Calculated properties

quartz (SiO₂) in P3₂21, C replacing O neighboring an O vacancy defect, μ_tot(q = -1) = 1 μB, μ_tot(q = -2) = 0 μB by DD-r2SCAN => generalised configuration coordinate offset ΔQ between the -1 and -2 charge states 2.15 amu^½ Å, largest atom displacement on changing charge state, -1/-2 0.28 Å
m-ZrO₂, C replacing O, O site with Zr coordination number 3 and average bond distance 2.09 Å, supercell moment 1 μB for charge +5, 0 μB for charge +4, metastable atomic arrangement for charge +4 by HISS (remark: it has rearranged away from the named sites; one charge is never the lowest (negative U)) => generalised configuration coordinate offset ΔQ between the +5 and +4 charge states 3.34 amu^½ Å, largest atom displacement on changing charge state, +5/+4 0.35 Å
4H-SiC in P6₃mc, B replacing C neighboring Mg replacing Si, on the quasi-cubic site of C and the quasi-cubic site of Si, net spin 1 μB at charge +2 and 2 μB at charge +1 by DD-r2SCAN (remark: it has rearranged away from the named sites; one charge is never the lowest (negative U); the same atoms are lower as another defect) => generalised configuration coordinate offset ΔQ between the +2 and +1 charge states 1.41 amu^½ Å, largest atom displacement on changing charge state, +2/+1 0.15 Å
wurtzite AlN in P6₃mc, As replacing N, μ_tot(q = +1) = 1 μB, μ_tot(q = 0) = 0 μB by HSE => generalised configuration coordinate offset ΔQ between the +1 and 0 charge states 1.60 amu^½ Å, largest atom displacement on changing charge state, +1/0 0.23 Å
cubic Y₂O₃ in Ia3̄, N replacing O, μ_tot(q = +2) = 1 μB, μ_tot(q = +1) = 0 μB by HSE (remark: one charge is never the lowest (negative U); the spin is unsure) => generalised configuration coordinate offset ΔQ between the +2 and +1 charge states 2.24 amu^½ Å, largest atom displacement on changing charge state, +2/+1 0.11 Å
diamond cubic Si, S substitutional neighboring F at an interstitial site, μ_tot(q = +1) = 0 μB, μ_tot(q = 0) = 1 μB by DD-r2SCAN (remark: it has rearranged away from the named sites) => generalised configuration coordinate offset ΔQ between the +1 and 0 charge states 0.37 amu^½ Å, largest atom displacement on changing charge state, +1/0 0.02 Å
interstitial Ge atom close to the interface of HfO₂/SiO₂ with Si₀.₇₅Ge₀.₂₅(001) pseudomorphically strained to Si, 0.9 Å into the Si0.75Ge0.25 from interface 4, the lower (001) face of Si0.75Ge0.25 against SiO2, bonded to 3 O at charge +2, bonded to 2 Si at charge -1 by HSE (remark: one site in one model; one charge is only metastable; its depth differs with its charge; this method missed its lab check; includes rebonding) => mass-weighted structural difference between the equilibrium geometries in charge states +2 and 0 35.0 amu^½ Å
hexagonal GaN, Mn replacing Ga neighboring Sn replacing Ga, μ_tot(q = +2) = 3 μB, μ_tot(q = +1) = 4 μB by HSE (remark: the pair isn't bound at some charges) => generalised configuration coordinate offset ΔQ between the +2 and +1 charge states 1.46 amu^½ Å, largest atom displacement on changing charge state, +2/+1 0.14 Å
CaF2 in Fm-3m, interstitial F, net spin 1 μB at charge 0 and 0 μB at charge -1 by HSE => generalised configuration coordinate offset ΔQ between the 0 and -1 charge states 3.34 amu^½ Å, largest atom displacement on changing charge state, 0/-1 0.35 Å
β-Si₃N₄, Al replacing Si neighboring C replacing Si, μ_tot(q = -2) = 1 μB, μ_tot(q = -3) = 0 μB by HISS (remark: the pair isn't bound at some charges) => generalised configuration coordinate offset ΔQ between the -2 and -3 charge states 2.37 amu^½ Å, largest atom displacement on changing charge state, -2/-3 0.40 Å
diamond (C), Na substitutional, net magnetization 0 μB (q = +1), 1 μB (q = 0), metastable geometry for q = 0 by HISS (remark: the spin is unsure; may be a broken-symmetry spin state) => generalised configuration coordinate offset ΔQ between the +1 and 0 charge states 1.57 amu^½ Å, largest atom displacement on changing charge state, +1/0 0.28 Å
bixbyite In₂O₃ in Ia3̄, Cd replacing In, In site with 6 O ligands, mean bond length 2.19 Å, net spin moment 2 μB when the charge is +1 and 1 μB when it is 0 by HSE (remark: the same atoms are lower as another defect) => generalised configuration coordinate offset ΔQ between the +1 and 0 charge states 2.69 amu^½ Å, largest atom displacement on changing charge state, +1/0 0.11 Å